Computed values

Within PBEsol, harmonic, CuNaGe in I4/mmm, No. 139 is found to have a minimum PBEsol ω_opt at Γ (< 0 if imaginary) of 60 cm-1, a highest Γ-point phonon frequency without LO-TO splitting (PBEsol) of 250 cm-1 and a maximum lattice vibrational frequency at the PBEsol level of 274 cm-1.
Mn2Ba3O8 in R-3m, No. 166 was studied in PBEsol, harmonic, where its minimum PBEsol ω_opt at Γ (< 0 if imaginary) equals 28 cm-1, its highest Γ-point phonon frequency without LO-TO splitting (PBEsol) equals 830 cm-1, its PBEsol frequency of the softest cell-doubling mode (negative values denote imaginary modes) equals -13 cm-1, its GGA-PBEsol frequency of the leading phonon instability (negative, 0 if absent) equals -13 cm-1 and its maximum lattice vibrational frequency at the PBEsol level equals 880 cm-1.
Within PBEsol, harmonic, BiAl2Se4 in P4/nnc is found to have a minimum PBEsol ω_opt at Γ (< 0 if imaginary) of 30 cm-1, a highest Γ-point phonon frequency without LO-TO splitting (PBEsol) of 437 cm-1, a PBEsol frequency of the softest cell-doubling mode (negative values denote imaginary modes) of 21 cm-1, a GGA-PBEsol frequency of the leading phonon instability (negative, 0 if absent) of 0 cm-1, a maximum lattice vibrational frequency at the PBEsol level of 437 cm-1 and a ⟨ωph⟩ from PBEsol of 175 cm-1.
Nb5Se2 in I4/mmm was studied in PBEsol, harmonic, where its minimum PBEsol ω_opt at Γ (< 0 if imaginary) equals 31 cm-1, its highest Γ-point phonon frequency without LO-TO splitting (PBEsol) equals 232 cm-1, its PBEsol frequency of the softest cell-doubling mode (negative values denote imaginary modes) equals -3 cm-1 and its maximum lattice vibrational frequency at the PBEsol level equals 251 cm-1.
Within PBEsol, harmonic, Zr5C4N in R-3m, No. 166 is found to have a minimum PBEsol ω_opt at Γ (< 0 if imaginary) of 107 cm-1, a highest Γ-point phonon frequency without LO-TO splitting (PBEsol) of 656 cm-1, a PBEsol frequency of the softest cell-doubling mode (negative values denote imaginary modes) of 61 cm-1, a GGA-PBEsol frequency of the leading phonon instability (negative, 0 if absent) of 0 cm-1, a maximum lattice vibrational frequency at the PBEsol level of 667 cm-1 and a ⟨ωph⟩ from PBEsol of 371 cm-1.
MgBaTe2 in Pnma, No. 62 (element: Te) was studied in PBEsol, harmonic, where its minimum PBEsol ω_opt at Γ (< 0 if imaginary) equals 32 cm-1, its highest Γ-point phonon frequency without LO-TO splitting (PBEsol) equals 272 cm-1, its PBEsol frequency of the softest cell-doubling mode (negative values denote imaginary modes) equals 20 cm-1, its GGA-PBEsol frequency of the leading phonon instability (negative, 0 if absent) equals 0 cm-1, its maximum lattice vibrational frequency at the PBEsol level equals 279 cm-1 and its ⟨ωph⟩ from PBEsol equals 108 cm-1.
Ni4Hf8N in Imma, No. 74 was studied in PBEsol, harmonic, where its minimum PBEsol ω_opt at Γ (< 0 if imaginary) equals 33 cm-1, its highest Γ-point phonon frequency without LO-TO splitting (PBEsol) equals 547 cm-1, its PBEsol frequency of the softest cell-doubling mode (negative values denote imaginary modes) equals -19 cm-1, its GGA-PBEsol frequency of the leading phonon instability (negative, 0 if absent) equals -19 cm-1 and its maximum lattice vibrational frequency at the PBEsol level equals 548 cm-1.
MoSc2O6 in P42/mnm, No. 136 was studied in PBEsol, harmonic, where its minimum PBEsol ω_opt at Γ (< 0 if imaginary) equals 52 cm-1, its highest Γ-point phonon frequency without LO-TO splitting (PBEsol) equals 817 cm-1, its PBEsol frequency of the softest cell-doubling mode (negative values denote imaginary modes) equals 30 cm-1, its GGA-PBEsol frequency of the leading phonon instability (negative, 0 if absent) equals 0 cm-1, its maximum lattice vibrational frequency at the PBEsol level equals 817 cm-1 and its ⟨ωph⟩ from PBEsol equals 364 cm-1.
Within PBEsol, harmonic, InCd6Sr2 in P-3m1, No. 164 (element: Sr) is found to have a minimum PBEsol ω_opt at Γ (< 0 if imaginary) of 53 cm-1, a highest Γ-point phonon frequency without LO-TO splitting (PBEsol) of 144 cm-1, a PBEsol frequency of the softest cell-doubling mode (negative values denote imaginary modes) of 12 cm-1, a GGA-PBEsol frequency of the leading phonon instability (negative, 0 if absent) of 0 cm-1, a maximum lattice vibrational frequency at the PBEsol level of 147 cm-1 and a ⟨ωph⟩ from PBEsol of 85 cm-1.
Within PBEsol, harmonic, ScIr3B2 in P6/mmm is found to have a minimum PBEsol ω_opt at Γ (< 0 if imaginary) of -39 cm-1, a highest Γ-point phonon frequency without LO-TO splitting (PBEsol) of 694 cm-1, a PBEsol frequency of the softest cell-doubling mode (negative values denote imaginary modes) of -17 cm-1, a GGA-PBEsol frequency of the leading phonon instability (negative, 0 if absent) of -39 cm-1 and a maximum lattice vibrational frequency at the PBEsol level of 828 cm-1.
MnMg3O4 in I4/mmm, No. 139 was studied in PBEsol, harmonic, where its minimum PBEsol ω_opt at Γ (< 0 if imaginary) equals 201 cm-1, its highest Γ-point phonon frequency without LO-TO splitting (PBEsol) equals 490 cm-1, its PBEsol frequency of the softest cell-doubling mode (negative values denote imaginary modes) equals 145 cm-1, its GGA-PBEsol frequency of the leading phonon instability (negative, 0 if absent) equals 0 cm-1, its maximum lattice vibrational frequency at the PBEsol level equals 639 cm-1 and its ⟨ωph⟩ from PBEsol equals 344 cm-1.
AlIn7As8 in F-43m, No. 216 (element: In) was studied in PBEsol, harmonic, where its minimum PBEsol ω_opt at Γ (< 0 if imaginary) equals 41 cm-1, its highest Γ-point phonon frequency without LO-TO splitting (PBEsol) equals 313 cm-1, its PBEsol frequency of the softest cell-doubling mode (negative values denote imaginary modes) equals 35 cm-1, its GGA-PBEsol frequency of the leading phonon instability (negative, 0 if absent) equals 0 cm-1, its maximum lattice vibrational frequency at the PBEsol level equals 322 cm-1 and its ⟨ωph⟩ from PBEsol equals 152 cm-1.